Compound; Symmetry; System; Functional; Energy relative to the unstrained structure [meV/atom]; avg. in-plane stress (+ = tension) [GPa]
beta-Si3N4; P63/m; +1% biaxial strain in the (10-10) plane; PET-MAD-S 1.6 (machine-learned potential); 2.986; 4.531